Simulation summary

2-atom tantalum cluster supported on hydroxylated α-Al$_{2}$O$_{3}$(0001) bearing 15.3 bridging OH per square nanometre, lowest flat-lying form by r2SCAN+rVV10 → r$_{min}$(Ta-Ta) within the cluster 2.25 Å, nearest-neighbour distance to surface O 2.14 Å, sum of the Bader charges of the cluster atoms 0.19 e, total Hirshfeld spin moment of the cluster 1.7 μ_B, energy to detach the cluster from the support with its shape held frozen (positive if bound) 2.37 eV